With r2SCAN, we obtain for the (110) tetragonal SrCa$_{2}$Al surface (P4/mmm) (8.0 Å thick) a calculated energy band gap of 0.00 eV.
Calculations on a (0001)-oriented film of ScZr$_{3}$In$_{3}$ (≈12-Å-thick layer with the outermost In substituted by Al, indices in the ordered crystal's lattice basis) with HSE06 yield a calculated energy band gap of 0.00 eV.